Simulation summary

Compound; System; Method; Remark; Result
first activated complex in the wet oxidation of the Si-Ge bond of SiGe cluster Si(GeH3)(SiH3)(OH)-GeH3 by HO2⁻ in aqueous solution; "3 further explicit waters, etchant at 1 mol/L, multistep oxidation; at this point: Si-O forms"; B3LYP-D4/C-PCM; -; "Si–Ge_LG distance (LG: leaving group) 2.433 Å; modulus of the imaginary frequency ωi 89 cm^-1; bond-forming Si–O distance 2.359 Å; angle between the incoming and leaving groups at the reaction center 176 °"
the reaction dmap* → CH3N(CH3)CH2C(CH3)O* + H* on Al/Cu-terminated η2-CuAl(001) (axes b < c < a); dmap: 1-dimethylamino-2-propoxide; r2SCAN+rVV10//rev-vdW-DF2; the same calculation in rev-vdW-DF2 missed its lab check; reaction barrier measured from the adsorbed reactant 1.68 eV